Computed values

r2SCAN+rVV10 gives monoclinic Ti5Sn2S12 (titanium tin sulfide) in P2/m a density of 3.53 g/cm³ and a cohesive energy of 4.87 eV/atom.